(010)-oriented Sr3In2As4 surface (C2/m), t_film = 8.7 Å / HSE12s / EA 3.0 eV
CaMgP2Se6, neutral Mg-on-Se antisite (Mg_Se) in a sheet, 30-atom supercell / r²SCAN (remark: doubtful) / EA 4.3 eV